Calculated properties

At the HSE06 on r²SCAN geometries level, an O atom (bonded to 3 Ga; 3.00 Å from the defect) at an O vacancy holding two H (charge 0; as two H on metals; the missing O was bonded to 1 In and 2 Ga; nearest metals Ga at 2.0 Å, Ga at 2.0 Å, In at 2.4 Å, Zn at 2.9 Å and Zn at 3.0 Å) in amorphous InGaZnO4 (remark: such values missed their lab check; a learned potential made the glass) shows a quadrupole coupling C_Q of ¹⁷O of 5.31 MHz.